Computed values

Crystal; Space group; Case; Method; Remark; mh* (harmonic average over directions) [m0]
HfSn2SiO8; Cmmm; -; PBE; -; 1.868
LiSbTe2; C2; -; LDA; doubtful: the gap is so narrow that the bands may be inverted; 0.220
InGa2N3; P3m1; +2.25% shear strain between [11-20] and [0001]; PW91; -; 0.340
LiBS2; R3m; -; AM05; -; 0.798